{"formula": "trigonal Mn4WNb", "sg": "P-3m1", "xc": "vdW-DF-C09", "remark": "doubtful: the average over energy may be far from the value at the Fermi level itself, and can even change the other way", "density of states within about 0.4 eV of the Fermi level [states/eV per atom]": 1.381}
{"formula": "tetragonal Mg3AuRh4", "sg": "I4_1/amd", "case": "at p = 5 GPa", "xc": "r2SCAN meta-GGA", "density of states within about 0.4 eV of the Fermi level [states/eV per atom]": 0.775}
{"formula": "monoclinic ScYTe4", "sg": "C2", "xc": "DFT (PBEsol)", "density of states within about 0.4 eV of the Fermi level [states/eV per atom]": 0.367, "energy relative to the C2/c order [meV/atom]": -1.242}
{"formula": "monoclinic Sn3TiSSe7", "sg": "Pm", "case": "biaxial ε_∥ = -2.4%, (001) plane", "xc": "HSE06+D3(BJ)", "density of states within about 0.4 eV of the Fermi level [states/eV per atom]": 0.159}
{"formula": "tetragonal Al11Ti5", "sg": "P4mm", "case": "uniaxially strained by +1.2% along [110]", "xc": "optB88-vdW", "density of states within about 0.4 eV of the Fermi level [states/eV per atom]": 0.478}
{"formula": "trigonal Co10WNb", "sg": "P312", "case": "at p = 1.5 GPa", "xc": "r2SCAN meta-GGA", "density of states within about 0.4 eV of the Fermi level [states/eV per atom]": 1.009, "spin polarisation near the Fermi level [%]": -56.81, "largest spin moment on one atom [μB]": 1.627}
{"formula": "hexagonal ZnCuRhY3Mg3", "sg": "P-62c", "case": "sheared by +3.38% between the [1-100] and [11-20] axes", "xc": "vdW-DF3-opt2", "density of states within about 0.4 eV of the Fermi level [states/eV per atom]": 0.730}
{"formula": "trigonal V2CrBaO8", "sg": "P-3m1", "xc": "DFT (PBEsol)", "density of states within about 0.4 eV of the Fermi level [states/eV per atom]": 0.273, "spin polarisation near the Fermi level [%]": 99.92, "largest spin moment on one atom [μB]": 1.755}